Ni2Al3 (space group P-3m1), unsupported Ø 1.06 nm nanowire with [0001] axial orientation, made, 32 atoms/cell, cell formula Al19Ni13, 300 K, I ∥ wire axis | PBEsol on rescaled r2SCAN geometries (remark: not checked against measurements) | ballistic conductance: 8.97 G₀ | ballistic electrical conductance divided by cross-section area: 0.784 ×10¹⁵ S/m² | ratio of ballistic conductance per cross-sectional area to that of the bulk: 1.70 | σ/σ_bulk in the constant relaxation time approximation with τ = τ_bulk: 1.14
zinc-blende ZnS(110), with one H2S for each top Zn, a third of them split into SH and H, reaction S-H* + TiCl4 → S-TiCl3* + HCl (first ligand exchange), 1.22 nm² cell | r2SCAN+rVV10 (remark: the reference surface relaxed to a lower form) | Ti-S internuclear distance across the new bond in the optimized product structure: 2.41 Å
2H-MoS2 (space group P6_3/mmc), Re-C pair (Re_Mo–C_S), 2H polytype, at the measured lattice, charge -1, Cs symmetry, local vibrational mode: the highest of 3, mainly a stretch of Re-C | r²SCAN | ¹²C→¹³C isotope shift of the harmonic frequency for the defect's C atom: -23.5 cm^-1
single F atom adsorbed on monolayer 1T-HfS2 | r2SCAN+rVV10 (remark: this method missed its lab check on barriers; may depend on the cell and k-mesh) | E_d (hopping, easiest direction): 0.839 eV
gaseous LaBr2(NH2), name: amidodibromolanthanum | binary-encounter-Bethe (BEB) theory on G0W0 levels//ωB97X-D3(BJ) (remark: not checked against measurements) | electron-impact ionization rate constant (Maxwellian EEDF, T_e = 2 eV): 8e-16 m³/s | electron-impact ionization rate constant (Maxwellian EEDF, T_e = 3 eV): 6e-15 m³/s | electron-impact ionization rate constant (Maxwellian EEDF, T_e = 5 eV): 3.4e-14 m³/s | electron-impact ionization rate constant (Maxwellian EEDF, T_e = 10 eV): 1.5e-13 m³/s
monoclinic HfO2 (space group P21/c), C on O's site next to La on Hf's site, on the O site with 4 Hf neighbours at a mean 2.20 Å, net spin 0 μB at charge -1 and 1 μB at charge -2, in a metastable form at charge -1 | HSE06 + one-dimensional multiphonon theory (remark: a lower electronic state was found; the host also self-traps holes; other routes probably dominate; depends on where the coupling is taken; such values missed their lab check badly, and real capture can be far faster) | σ_p (direct multiphonon, 300 K, q = -2): 4.8e-23 cm² | σ_p (direct multiphonon, 150 K, q = -2): 5.5e-24 cm² | σ_p (direct multiphonon, 450 K, q = -2): 6.1e-22 cm² | hole capture coefficient C_p at 300 K by direct multiphonon capture, initial charge state -2: 3.2e-16 cm³/s | E_a(σ_p) near 300 K, q = -2 before capture: 0.13 eV
Hf diffusion in bulk hcp Ru | r²SCAN (remark: this method missed its lab check) | ΔE_sub of Hf relative to the most stable Hf state there: 0.00 eV | E(Hf_Ru + V_Ru pair) − E(most stable Hf state there): 2.51 eV
bare θ-TaN(0001), ending in Ta, ordered monolayer of the phosphonic acid C10H6F17O3P (R-PO(OH)2 → RPO3H* + ½ H2, R = 1H,1H,2H,2H-perfluorodecyl), 3.36 molecules per nm², 1 per cell | BEEF-vdW on rev-vdW-DF2 geometries (remark: not checked against measurements; the uncoated surface has a lower, rebuilt form; a packing that reacted further is lower, so the layer may not last) | monolayer formation energy per molecule from the uncoated substrate and the vapor (negative values favorable): -3.20 eV
β-Si3N4 (space group P6_3/m), O-B pair (O_N–B_Si), at the N site with 3 Si neighbors (average distance 1.74 Å), spin moment 1 μB in the -1 charge state and 0 μB in the -2 charge state, with the -1 charge state in a metastable structure | HISS (remark: one charge is never the lowest (negative U); the pair isn't bound at some charges; such values missed their lab check) | energy released on relaxing charge state -1 from the equilibrium geometry of charge state -2 to its own: 1.89 eV | Huang-Rhys parameter for charge state -1, from the relaxed geometry of charge state -2: 34 | effective phonon energy ħΩ in charge state -1, along the -1/-2 configuration coordinate: 52 meV | energy released on relaxing charge state -2 from the equilibrium geometry of charge state -1 to its own: 1.84 eV | Huang-Rhys parameter for charge state -2, from the relaxed geometry of charge state -1: 27 | effective phonon energy ħΩ in charge state -2, along the -1/-2 configuration coordinate: 64 meV
amorphous In-Ga-Zn oxide (In:Ga:Zn = 5:1:6), O vacancy with one H 2.4 Å away (charge 0; as H on metal; the missing O was bonded to 2 In and 2 Zn; the metals nearest to the vacant site are In at 1.8 Å, In at 2.0 Å, In at 2.5 Å, Zn at 2.5 Å and Zn at 2.8 Å) | HSE06 (remark: not checked against measurements; a learned potential made the glass; it may ionize in a larger cell) | ΔE vs. the mean of the q+1 and q−1 charge states (state q never stable if ΔE > 0): 0.95 eV
bixbyite In2O3 (space group Ia-3), Ti-C pair (Ti_In–C_O), charge +2, spin 1/2, on the In site with 6 O at a mean 2.19 Å, about C1 symmetry, nucleus: In with 5 O at 2.09 to 2.18 Å, 3.5 Å from the atom with the most spin | DD-PBE0 on HSE06 geometries (remark: the isotropic part lacks core polarization) | isotropic hyperfine coupling constant a_iso for ¹¹⁵In: 15.6 MHz | anisotropic ¹¹⁵In hyperfine interaction constant b (A∥ = a + 2b): 2.86 MHz
substitutional Ru on Si sites at the WSi2(110)/TiN(111) interface (tetragonal WSi2, Ti-terminated TiN), 0.71 nm² of interface per solute atom, surface cell ratio 4:9, relative rotation 0.2°, residual TiN strain 1.2% / 0.4% | r²SCAN (remark: not checked against measurements; an idealized interface, with no sites tried inside the TiN) | ΔE_seg for the lowest-energy segregation site, bulk WSi2 substitutional reference (negative = attractive): -2.55 eV
polar orthorhombic (Pca21) Hf0.5Zr0.5O2 with Pr on 18.8% of the cation sites and compensating vacancies on 4.69% of the O sites, stress-free, one quasi-random Hf13Zr13Pr6O61 cell | r2SCAN+rVV10 (remark: not checked against measurements; the polar phase is strongly distorted) | B_VRH: 190 GPa | Hill-averaged shear modulus: 84 GPa
InGaZnO4 (amorphous, surface OH: 6.9 nm⁻²), band of the O-H stretch of weakly hydrogen-bonded OH bonded to two Zn (one mode per cell) at the reacting site after the step O-H* + HfCl4 → O-HfCl3* + HCl, lateral cell size 1.2 nm² | PBEsol (remark: one small patch, and a learned potential made the glass; the product may have lower forms) | mean bond length ⟨r⟩ of the stretching bonds: 0.981 Å
single bismuth adatom at an A-type step, with its square microfacet, on Os(0001) | transition-state theory on r2SCAN+rVV10 (remark: this method missed its lab check on barriers) | per-path rate constant for adatom hopping on the terrace at 25 °C: 1.1e+09 s⁻¹ | per-path rate constant for adatom hopping on the terrace at 100 °C: 4.5e+09 s⁻¹ | per-path rate constant for adatom hopping on the terrace at 250 °C: 2.2e+10 s⁻¹ | per-path rate constant for adatom hopping on the terrace at 400 °C: 5.5e+10 s⁻¹
bulk solid CaF2 (space group Fm-3m), etch reaction CaF2(s) + 2 HCOOH(g) → Ca(HCOO)2(g) + 2 HF(g) | ωB97M-V//r2SCAN+rVV10 (remark: only r2SCAN+rVV10 has a lab check's verdict) | net reaction energy per atom removed: 3.70 eV